First-principles data

We ran DFT-r2SCAN on Yb2FeS4 thiospinel and found that its Re εr at 633 nm wavelength is 7.8 and its dielectric loss factor ε″ at 633 nm wavelength is 3.7.
When Cs2Pd3(P2O7)2 (Cmc21, No. 36) is calculated with DFT-r2SCAN, the calculated electronic band gap is 1.9 eV.
When MnAu5Ga (Cmcm, No. 63) is calculated with DFT-r2SCAN, the largest sphere-integrated spin magnetic moment is 4.26 μB, the mean spin splitting ⟨ΔEs⟩ of the filled bands (topmost 1 eV) is 0.091 eV, the average spin splitting within 1 eV above the conduction band minimum is 0.11 eV and the energy of the lowest competing magnetic order relative to the lowest altermagnetic order is 13 meV per magnetic atom.
When Ca2MgPd3As4 (P-4m2, No. 115) is calculated with DFT-r2SCAN, the 4d-projected electron count per Pd site in the occupied bands is 9.3, the band center ε_4d − EF of occupied Pd states is -3.46 eV, the 4s-projected electron count per As site in the occupied bands is 1.7, the band center ε_4s − EF of occupied As states is -11.26 eV, the 4p-projected electron count per As site in the occupied bands is 4.0 and the band center ε_4p − EF of occupied As states is -3.53 eV.
When Rb3TlF7 (Cm, No. 8) is calculated with DFT-HSE06, the highest F on-site moment magnitude within atom-centered spheres is 0.26 μB.
We ran DFT-r2SCAN on Ca2Pt2Zn3Ga (Cm, No. 8) and found that its N(EF) with SOC is 0.45 per eV per atom.
When TlBe2VF8 (R-3, No. 148) is calculated with r2SCAN+U, the EFG Vzz (V) is 8.13 ×10²¹ V/m², the quadrupole asymmetry parameter for vanadium is 0.00, the V quadrupolar coupling magnitude is 10.2 MHz and the highest-frequency V NQR line is 2.19 MHz.
When Cs3CoF5 (I4/mcm, No. 140) is calculated with r2SCAN+U, the ΔEf is -2.7 eV/atom.
When LiGaV4O8 (I-4, No. 82) is calculated with r2SCAN+U, the average electron effective mass is 13.00 m₀.
When Rh7Sb (Fm-3m, No. 225) is calculated with DFT-r2SCAN, the ε2^inter(3 eV) is 16 and the ε2^inter(5 eV) is 6.0.
We ran DFT-r2SCAN on FeNiPd4 (Cmmm, No. 65) and found that its color coordinate L* is 87, its CIELAB a* is -1, its colour coordinate b* is 3 and its C*ab is 4.
When BaAgInBi2 (I-4m2) is calculated with r2SCAN+rVV10, the ε2^inter(0.5 eV) is 11, the ε2^inter(0.75 eV) is 14, the ε2^inter(1 eV) is 18, the ε2^inter(1.25 eV) is 25, the ε2^inter(1.5 eV) is 18 and the ε2^inter(2 eV) is 16.